Pa2Rb2O5F2 in I4/mmm; HSE06 hybrid DFT; calculated least direct gap: 4.90 eV; calculated band gap with spin-orbit coupling: 4.04 eV; calculated least direct gap with spin-orbit coupling: 4.32 eV
C10H16ClN in P21; HSE06 hybrid DFT; calculated least direct gap: 5.43 eV; calculated band gap with spin-orbit coupling: 5.43 eV
TiTl3Cl7 in Cm; HSE06 hybrid DFT; calculated least direct gap: 2.53 eV; calculated band gap with spin-orbit coupling: 2.46 eV; calculated least direct gap with spin-orbit coupling: 2.53 eV
C15H15NSe2 in P-1; HSE06 hybrid DFT; calculated least direct gap: 3.88 eV; calculated band gap with spin-orbit coupling: 3.80 eV